- bare bixbyite In2O3(111), C atom (bonded to 3 H and C; one of 2 alike) of intact adsorbed acetylacetone (enol), coverage 0.56 per nm²: PBEsol ΔSCF on r²SCAN+rVV10 geometries (remark: at best metastable, as a reacted form is lower) BE(C 1s) relative to E_vac of the surface prior to adsorption (single-line experimental calibration) 289.69 eV
- amorphous organosilicate dielectric (SiCOH) with a CH2 bridge fraction of 0.25 (model composition Si32C16O48H32), reaction Si-C + CH3OH → Si-OCH3 + H-C of one molecule with one Si-C bond, scission of one 1.84 Å bond chosen for its low-energy product, with 3 O and 1 C around the attacked silicon and 2 H and 2 Si around the leaving carbon, whose other bonds lie 106°, 111° and 117° from it: r²SCAN+rVV10 (remark: the glass is a bond-switching model) ZPE correction to the energy of the unreacted molecule next to the bond (relative to the free gas and bare glass) 0.04 eV, ZPE correction to the barrier measured from the separated reactants (free gas and empty glass) -0.06 eV, ZPE-corrected minus uncorrected reaction energy (both measured from the free gas and the empty glass) 0.06 eV
- fcc Cu (perfect crystal), stretched perpendicular to the (221) plane at 0 K, zero lateral and shear strain, smallest unit cell, which cannot slip, positive values tensile: RPBE σnn(ε = 30%) 17.0 GPa, σnn(ε = 33%) 16.4 GPa
- an O vacancy with added 2 F near the interface of amorphous Al2O3 on monolayer WSe2, 1.7 Å into the amorphous Al2O3 from interface 1: r²SCAN+rVV10 (remark: one site in one model; shallow levels aren't counted) charge state of lowest formation energy for EF from Ev to Ec of monolayer WSe2 0.00 e